Computed values

- LaB6 (Pm-3m), Al substituting for B, 8.33% Al: MS2 average DOS within approximately ±0.4 eV of the Fermi level 0.141 states/eV per atom